First-principles data

Within PET-OMat-S (machine-learned potential), TaRuO4 (Cmmm) is found to have a bulk elastic modulus of 215 GPa.
Within PBE, zirconium silicon selenide (P4/nmm) (on the lattice of ZrSiS) is found to have a bulk elastic modulus of 161 GPa. Measurements on ZrSiSe (tetragonal P4/nmm) find a bulk modulus of 80 GPa (298 K, Birch-Murnaghan fit, B0' = 16, high-pressure synchrotron XRD).
Within rigid-ion Morse (force field), scandium orthoaluminate (R32) is found to have a bulk elastic modulus of 237 GPa. In the lab, ScAlO3 (GdFeO3-type perovskite, Pnma) shows a bulk modulus of 218 GPa (isothermal, from high-pressure compression).
Within PBEsol, double perovskite Cs2AgInBr6 (Fm-3m) is found to have a bulk elastic modulus of 29 GPa.
Sn3N2P2 (P21/m) was studied in PBEsol, where its bulk elastic modulus equals 56 GPa.
TaV2C3 (P-6m2) was studied in SevenNet-l3i5 (machine-learned potential), where its bulk elastic modulus equals 223 GPa.
Li3Na (Fm-3m) was studied in MACE-MPA-0 (machine-learned potential), where its bulk elastic modulus equals 11 GPa.
Ga3P2As (Imm2) was studied in PBE, where its bulk elastic modulus equals 71 GPa.
Within PET-MAD-S 1.6 (machine-learned potential), Al4AsPSb2 (Pm) is found to have a bulk elastic modulus of 60 GPa.
β-GaS (P63/mmc) was studied in PBE+D3(BJ), where its bulk elastic modulus equals 35 GPa. Experiment gives it a bulk modulus of 37 GPa.
BAlAsSb (R3m) was studied in PBEsol, where its bulk elastic modulus equals 83 GPa.
Within PBE, HfAg3 (Pm-3m) is found to have a bulk elastic modulus of 103 GPa.